{"formula": "orthorhombic LaMgSb2", "sg": "Pbcm", "xc": "optB86b-vdW", "density [g/cm3]": 5.84, "energy relative to competing phases [meV/atom]": 55, "total DOS at the Fermi energy [per eV per atom]": 0.17}